crystal, space group, system, observed, method, result
Ti3Nb3Pb2, No. 155, in the Ti3Nb3Pt2 lattice, -, r²SCAN, reflectivity at 589 nm 58.03 %; n(589 nm) 3.357; extinction coefficient k at 589 nm 3.607; n(193 nm) 1.845; extinction coefficient k at 193 nm 2.334
HgSn2Se3, No. 139, -, -, LDA, reflectivity at 589 nm 58.30 %; n(589 nm) 3.715; extinction coefficient k at 589 nm 3.662; n(193 nm) 1.157; extinction coefficient k at 193 nm 1.581
SrO2, Pnma, "+1.6% biaxial strain in the (001) plane, other dimensions held", -, PBEsol, reflectivity at 589 nm 7.878 %; n(589 nm) 1.780; extinction coefficient k at 589 nm 0.000; n(193 nm) 2.121; extinction coefficient k at 193 nm 0.272
Zr2PdNiSi4, No. 6, -, -, PBEsol, reflectivity at 589 nm 54.67 %; n(589 nm) 3.762; extinction coefficient k at 589 nm 3.244; n(193 nm) 1.545; extinction coefficient k at 193 nm 2.716
TiSn3SSe7, Pm, -, -, LDA, reflectivity at 589 nm 34.66 %; n(589 nm) 3.345; extinction coefficient k at 589 nm 1.264; n(193 nm) 1.250; extinction coefficient k at 193 nm 2.474
AlB2-type TaB2, No. 191, -, -, PBEsol, reflectivity at 589 nm 68.87 %; n(589 nm) 2.131; extinction coefficient k at 589 nm 4.192; n(193 nm) 2.219; extinction coefficient k at 193 nm 2.030
MgAl2O4 spinel, No. 227, -0.75% [111] uniaxial strain, "unstrained MgAl2O4 (spinel, Fd-3m): refractive index = 1.718 (at 589 nm, red gem spinel)", HSE06+BSE, reflectivity at 589 nm 7.786 %; n(589 nm) 1.774
Zr3Pt2Si4, No. 12, -0.75% (010) biaxial strain, -, PBEsol, reflectivity at 589 nm 52.97 %; n(589 nm) 3.464; extinction coefficient k at 589 nm 3.088; n(193 nm) 1.980; extinction coefficient k at 193 nm 2.422
B4P2BiSb, No. 156, -, -, r²SCAN, reflectivity at 589 nm 30.63 %; n(589 nm) 3.471; extinction coefficient k at 589 nm 0.149; n(193 nm) 1.976; extinction coefficient k at 193 nm 3.368
LiTiPb2O6, I4/m, -, -, r²SCAN, reflectivity at 589 nm 33.84 %; n(589 nm) 1.825; extinction coefficient k at 589 nm 1.747; n(193 nm) 1.903; extinction coefficient k at 193 nm 0.826
PdNi2B, Cmcm, -, -, PBEsol, reflectivity at 589 nm 63.93 %; n(589 nm) 2.162; extinction coefficient k at 589 nm 3.739; n(193 nm) 1.534; extinction coefficient k at 193 nm 1.775
PdPtCu2O4, P2/m, "-3% uniaxial strain along [001], other dimensions held", -, r²SCAN, reflectivity at 589 nm 68.21 %; n(589 nm) 1.215; extinction coefficient k at 589 nm 3.222; n(193 nm) 1.076; extinction coefficient k at 193 nm 1.127